Calculations on orthorhombic magnesium azide in Fddd with r2SCAN (remark: without LO-TO splitting) yield a highest optical phonon frequency at Γ of 2261 cm-1.
With SevenNet-0 (machine-learned potential), we obtain for rhombohedral Al5NP3Sb in R3m a Hill-averaged shear modulus G_H of 23.91 GPa, a VRH Young's modulus of 65.46 GPa, an elastic stiffness c11 of 105.6 GPa, an elastic stiffness c12 of 65.92 GPa, an elastic stiffness c13 of 65.24 GPa and an elastic stiffness c33 of 158.0 GPa.
Calculations on KZnAs in P4/nmm with HSE06 yield a calculated min. direct gap of 0.841 eV.
With LDA, we obtain for rhombohedral SSe2Sn5Te2 in R3m (on the lattice of Ge5SSe2Te2) an electronic DOS in a window of about ±0.2 eV centered on the Fermi energy of 0.114 states/eV per atom.